DFT results

Crystal	Space group	Functional	Result
Cu2BeSiS4	I-42m	r²SCAN	quadrupole coupling size (S) 18.1 MHz; highest NQR line (S) 9.46 MHz
C7H7IO	Pca2_1	r2SCAN+rVV10	quadrupole coupling size (I) 1812 MHz; highest NQR line (I) 543 MHz
ScPd4Au3	I4/mmm	r²SCAN	quadrupole coupling size (Pd) 83.6 MHz; highest NQR line (Pd) 24.7 MHz
Mn2TaSe6	C2/m	r2SCAN+rVV10	quadrupole coupling size (Ta) 1081 MHz; highest NQR line (Ta) 226 MHz
LiAu2Zn2	C2/m	r²SCAN	quadrupole coupling size (Zn) 4.65 MHz; highest NQR line (Zn) 1.27 MHz
C4HF3N2O	P2_1/c	r2SCAN+rVV10	quadrupole coupling size (O) 7.70 MHz; highest NQR line (O) 2.10 MHz
ScTi2GaN	P4/mmm	r²SCAN	quadrupole coupling size (Ti) 63.1 MHz; highest NQR line (Ti) 13.4 MHz; field gradient Vzz (Ga) 1.18 ×10²¹ V/m²; field gradient's asymmetry (Ga) 0.14; quadrupole coupling size (Ga) 4.87 MHz; highest NQR line (Ga) 2.44 MHz
InS	I4/mmm	r²SCAN	quadrupole coupling size (S) 4.34 MHz; highest NQR line (S) 2.17 MHz